| Crystal | Space group | Case | Theory | Remark | Result |
|---|---|---|---|---|---|
| layered hexagonal (held flat) GaN with Zn on 16.7% of the cation sites and Sn on 16.7% of the cation sites | - | stress-free, one quasi-random Ga32Zn8Sn8N48 cell | PBEsol | not checked against measurements | lattice constant a 3.373 Å; unit-cell dimension along the c axis 4.813 Å |
| single Sc-for-Co substitution 0.9 Å under the mixed Co–Si termination of CoSi(100) | - | off-site relaxation of Sc | RPBE on rescaled rev-vdW-DF2 geometries | the same calculation in rev-vdW-DF2 missed its lab check on pure metals | solute segregation energy (zero at the corresponding site 4.3 Å deep, negative where this site is more stable) -2.27 eV |
| 4H-SiC | P6<sub>3</sub>mc | Be<sub>Si</sub>–B<sub>Si</sub> center, 4H polytype, charge 0, spin 1/2, on the hexagonal site of Si and the hexagonal site of Si, about C1 symmetry, nucleus: C with 1 Be at 1.82 Å and 3 Si at 1.86 to 1.87 Å, with the most spin | DD-PBE0 on HSE06 geometries | the cell is far too small for this state | A<sub>iso</sub>(¹³C) 7.25 MHz; ¹³C anisotropic hyperfine parameter b (A∥ = a + 2b) 8.56 MHz; local spin population from Voronoi analysis 0.081 electrons |
| reaction Ru(Me-amd)2(CO)2* → Ru(CH3NC(CH3)NCH2)(Me-amd)(CO)2* + H* on Al/Ru-terminated RuAl(110) | - | Me-amd: N,N'-dimethylacetamidinate | harmonic transition-state theory on r²SCAN+rVV10//rev-vdW-DF2 | the same calculation in rev-vdW-DF2 missed its lab check on barriers; the slab's lower magnetic state isn't used | log10(k<sub>1</sub>/s⁻¹), forward step, T = 200 °C 11.0; log10(k<sub>1</sub>/s⁻¹), forward step, T = 300 °C 11.3; log10(k<sub>1</sub>/s⁻¹), forward step, T = 400 °C 11.6; log10 k<sub>b</sub> (s⁻¹ per site, unit coverages) at 300 °C 0.5; log₁₀ of the surface reaction probability per collision from the gas phase at 300 °C 0.0 |